Crystal & Space group & Case & Theory & Remark & Electronic DOS in a window of about ±0.2 eV centered on the Fermi energy [states/eV per atom] \\
\hline
CoAl$_{12}$(001) surface & Im-3, No. 204 & film thickness 7.4 Å & HSE06 & doubtful: the k-mesh, or the interpolation on it, may be too coarse & 0.388 \\
Ti$_6$In$_2$N(111) surface & Fm-3m, No. 225 & film thickness 19.1 Å & HSE06 & - & 0.619 \\
SrTl(110) surface & Pm-3m, No. 221 & film thickness 11.4 Å & PBEsol & - & 0.704 \\
CaGe3 & I4/mmm & (100) surface, 7.6 Å film & HSE06 & - & 0.334 \\
Ag$_4$ZnIn$_2$(100) surface & C2/m, No. 12 & film thickness 17.4 Å & optB88-vdW & - & 0.321 \\
NiAl$_2$(100) surface & C2/m, No. 12 & film thickness 6.4 Å & PBEsol & doubtful & 0.486 \\
Sr2Zn2GeSn & P-6m2 & (11-20) surface, 6.7 Å film & r²SCAN & - & 0.416 \\
Ta5Ru6Cu & Immm & (001) surface, 13.1 Å film & r²SCAN+D3(BJ)+SOC & doubtful & 0.604 \\